First-principles data

With RPBE, we obtain for the fcc Cu Σ7(321)[-111] symmetric tilt GB with S solute (1.05 solute atoms per nm²) (remark: the same calculation in r2SCAN missed its lab check) a minimum segregation energy over all sites, relative to the most stable bulk Cu site (negative if bound) of -0.91 eV.